Simulation summary

| Compound | Space group | System | Method | Remark | Energy of substitution [eV] |
|---|---|---|---|---|---|
| rhombohedral Ca<sub>4</sub>Zr<sub>3</sub>TaN<sub>8</sub> | R-3m, No. 166 | substitutional Hf on the Zr site (Hf<sub>Zr</sub>), 1 in 6 | HSE | - | -0.11 |
| Zr3Pd4 | R-3 | Li substituting for Pd (site 2 of 3), 1 in 16 | HSE | - | 1.33 |
| orthorhombic La<sub>2</sub>Pd<sub>3</sub>TiSn<sub>4</sub> | C222, No. 21 | substitutional In on the Sn site (In<sub>Sn</sub>) (site 2 of 3), 1 in 12 | HSE | doubtful: it includes the strain energy of another functional's geometry | 0.11 |
| Mg2Hg4Se3Te3 | P1 | Cd substituting for Hg (site 3 of 4), 1 in 12 | GGA-PBEsol | - | -0.58 |
| trigonal Hf<sub>4</sub>SnSe<sub>8</sub>Te<sub>2</sub> | P3m1, No. 156 | substitutional As on the Te site (As<sub>Te</sub>) (site 1 of 2), 1 in 6 | PET-OMAD-S (machine-learned potential) | doubtful: it includes the strain energy of another functional's geometry | 0.94 |
| cubic Zr<sub>6</sub>AgIn | Pm-3, No. 200 | substitutional Ga on the In site (Ga<sub>In</sub>), 1 in 4 | HSE | - | -0.28 |
| tetragonal Y<sub>2</sub>Ni<sub>4</sub>Ge<sub>3</sub>Si | P-4m2, No. 115 | substitutional Pt on the Ni site (Pt<sub>Ni</sub>) (site 2 of 3), 1 in 16 | r²SCAN | - | -0.67 |
| cubic titanium trialuminide | - | substitutional Zn on the Al site (Zn<sub>Al</sub>), 1 in 24 | r²SCAN | - | -0.10 |
| gamma-magnesium orthogermanate | - | substitutional Cd on the Mg site (Cd<sub>Mg</sub>), 1 in 16 | HSE | doubtful: it includes the strain energy of another functional's geometry | 4.47 |
| monoclinic Ag<sub>5</sub>Al<sub>7</sub> | P2/m, No. 10 | substitutional Si on the Al site (Si<sub>Al</sub>) (next to 7 Ag and 5 Al), 1 in 14 | r²SCAN | - | 0.75 |
| monoclinic Au<sub>3</sub>Ag<sub>2</sub>In<sub>3</sub> | C2/m, No. 12 | substitutional Pb on the In site (Pb<sub>In</sub>) (next to 4 Ag and 6 Au), 1 in 9 | MACE-MPA-0 (machine-learned potential) | - | 0.48 |
| CsRb3K2As2 | P3m1 | Sr substituting for Cs, 1 in 4 | PET-OMat-S (machine-learned potential) | - | -0.45 |
| tetragonal SnGe<sub>9</sub> | I-4m2, No. 119 | substitutional Bi on the Sn site (Bi<sub>Sn</sub>), 1 in 5 | BEEF-vdW | doubtful: it includes the strain energy of another functional's geometry | 0.77 |
| zinc-blende indium arsenide | F-43m, No. 216 | substitutional Mo on the In site (Mo<sub>In</sub>), 1 in 16 | LDA | doubtful | 2.68 |
| beta-molybdenum diboride | R-3m, No. 166 | substitutional Fe on the Mo site (Fe<sub>Mo</sub>), 1 in 8 | GGA-PBEsol | - | 1.45 |
| Ti5Sn3 | P63/mcm | K substituting for Ti (15-fold site), 1 in 20 | SevenNet-0 (machine-learned potential) | - | 2.23 |
| CsCl-type cobalt monosilicide | Pm-3m, No. 221 | substitutional Ta on the Co site (Ta<sub>Co</sub>), 1 in 16 | HSE | doubtful | 1.95 |
| Ca3TlN | Pm-3m | Cd substituting for Ca, 1 in 24 | optB88-vdW | doubtful: it includes the strain energy of another functional's geometry | 1.36 |
| 4H-tin disulfide | - | substitutional Ag on the Sn site (Ag<sub>Sn</sub>), 1 in 8 | r²SCAN | doubtful: it includes the strain energy of another functional's geometry | 2.89 |
| rhombohedral CaBi<sub>2</sub>RuO<sub>6</sub> | R3, No. 146 | substitutional Cd on the Bi site (Cd<sub>Bi</sub>) (site 1 of 2), 1 in 6 | AM05 | doubtful: it includes the strain energy of another functional's geometry | 0.21 |
| triclinic Rb<sub>2</sub>Sb<sub>2</sub>SSe<sub>3</sub> | P1, No. 1 | substitutional Br on the Se site (Br<sub>Se</sub>) (site 2 of 3), 1 in 12 | r²SCAN+D3(BJ) | doubtful: it includes the strain energy of another functional's geometry | -0.50 |
| indium antimonide-IV | Cmcm, No. 63 | substitutional Co on the In site (Co<sub>In</sub>) (site 1 of 2), 1 in 12 | GGA-PBEsol | - | 1.19 |
| orthorhombic MgZnO<sub>2</sub> | Pmc2<sub>1</sub>, No. 26 | substitutional F on the O site (F<sub>O</sub>) (next to 3 Mg and 1 Zn), 1 in 16 | SevenNet-0 (machine-learned potential) | - | 0.05 |
| orthorhombic CaAgBi | Cmc2<sub>1</sub>, No. 36 | substitutional Pt on the Ag site (Pt<sub>Ag</sub>), 1 in 8 | HSE | doubtful: it includes the strain energy of another functional's geometry | -0.47 |
| orthorhombic SrSi<sub>6</sub> | Cmcm, No. 63 | substitutional Al on the Si site (Al<sub>Si</sub>) (site 2 of 3), 1 in 36 | r²SCAN-L | doubtful: it includes the strain energy of another functional's geometry | -0.43 |
| Zr2CoZn | P4/mmm | Al substituting for Zn, 1 in 8 | GGA-PBEsol | - | -0.24 |
| Ga4N2AsSb | P-4m2 | P substituting for Sb, 1 in 4 | r²SCAN+SOC | doubtful | -1.31 |
| hexagonal HfFePd<sub>6</sub> | P6<sub>3</sub>/mmc, No. 194 | substitutional Pt on the Pd site (Pt<sub>Pd</sub>) (site 2 of 2), 1 in 24 | r²SCAN | - | -0.32 |
| La2AgCu4Ge3 | P-4m2 | Zn substituting for Ge (4-fold site), 1 in 12 | GGA-PBEsol | - | 0.63 |
| rhombohedral Ta<sub>3</sub>Ru<sub>4</sub>Al | R-3m, No. 166 | substitutional Mn on the Ta site (Mn<sub>Ta</sub>) (8-fold site), 1 in 12 | HSE | - | -1.44 |
| YScAgCu | P4mm | Pd substituting for Cu, 1 in 8 | GGA-PBEsol | - | -1.28 |
| hexagonal Hf<sub>2</sub>Cr<sub>3</sub>Si | P6<sub>3</sub>/mmc, No. 194 | substitutional La on the Hf site (La<sub>Hf</sub>), 1 in 12 | SevenNet-0 (machine-learned potential) | - | 2.24 |